Crystal; Functional; Remark; Result
TaNi2/InGaP2(110); r²SCAN with HSE06 band edges; this method failed its lab check; "electron barrier 0.82 eV; hole barrier 0.91 eV"
Ca3W on amorphous zirconia; r²SCAN with HSE06 band edges; "a learned potential made the glass; doubtful"; hole barrier 4.382 eV